formula	case	functional	remark	result
a free-standing (100) film of 6 cation layers cut from polar orthorhombic (Pca21) HfO2	polar axis c, at +3% biaxial strain, bare	PBEsol on r2SCAN+rVV10 geometries	not checked against measurements; it may have no barrier to the lower form; only metastable	surface energy (mean of both faces, relative to the equally strained crystal) 1.49 J/m²; energy relative to the bulk monoclinic (P21/c) phase without strain 556.5 meV per cation; magnitude of the difference between its faces' vacuum levels 0.00 eV
antipolar o-ZrO2 (201) film (Pbca, freestanding, 7 cation layers thick)	hkl relative to a 10.1 Å × 5.3 Å × 5.1 Å cell, unpassivated	r2SCAN on r2SCAN+rVV10 geometries	not checked against measurements	surface energy (mean of both faces) 1.51 J/m²; energy relative to the bulk monoclinic (P21/c) phase 547.6 meV per cation; energy of the crystal that it was cut from relative to the bulk monoclinic (P21/c) phase 39.8 meV per cation; magnitude of the difference between its faces' vacuum levels 0.00 eV